First-principles data

RbMoO₃(OH) (space group P1) was studied in r²SCAN, where its net magnetic moment μ equals 0.0 μB per atom.
K₂TeOF₄ (space group Cmcm) was studied in r²SCAN, where its highest Γ-point phonon frequency without LO–TO splitting equals 857 cm^-1.
clinopyroxene zinc metasilicate (space group C2/c) was studied in the Bethe-Salpeter equation (on r2SCAN's bands, from G0W0's gap), where its calculated lowest dipole-allowed excitonic transition energy (using the G_0W_0 gap) equals 6.59 eV.
Within r²SCAN, Li2LaSn (space group Fm-3m) is found to have a theoretical density of 5.19 g/cc, an energy relative to competing phases of 38 meV per atom and a total density of states (TDOS) at E_F of 0.34 per eV per atom.
Li₁₀Sc₃TeBr₁₇ (space group I4̄c2) was studied in r²SCAN (remark: without LO-TO splitting), where its top zone-centre optical mode equals 345 cm^-1.
YInTe₃ (space group R3m) (temperature: 300) was studied in Boltzmann equation in r2SCAN+rVV10, where its direction-averaged lattice contribution to the thermal conductivity at 300 K from Boltzmann transport theory at the r2SCAN level equals 3.62 W/(m·K), its minimum over directions of the lattice thermal conductivity κ_l at 300 K from r2SCAN Boltzmann transport equals 0.98 W/(m·K) and its relative coherence contribution to the lattice thermal conductivity at 300 K (BTE, r2SCAN) equals 1 %.
Ti₃Co₃BeB₂ (space group P6̄2m) was studied in r²SCAN (remark: the magnetic order is undecided), where its highest magnetic moment on any atom equals 0.95 Bohr magnetons, its saturation magnetic polarisation J_s equals 0.07 T, its absolute spin polarisation at the Fermi level equals 35 % and its min(E_non-FM) − E_FM equals -4 meV per magnetic atom.
Cs₂Se₃S₂ (space group Cmc2₁) was studied in r2SCAN+rVV10, where its theoretical density equals 4.24 g/cc and its crystal binding energy relative to isolated atoms equals 2.99 eV/atom.